{"formula": "In5ScY6", "sg": "Immm, no. 71", "xc": "r²SCAN", "Y 4d partial density of states at the Fermi level per eV per Y atom": 0.77, "Sc 3d partial density of states at the Fermi level per eV per Sc atom": 0.92, "In 5s partial density of states at the Fermi level per eV per In atom": 0.022, "In 5p partial density of states at the Fermi level per eV per In atom": 0.25}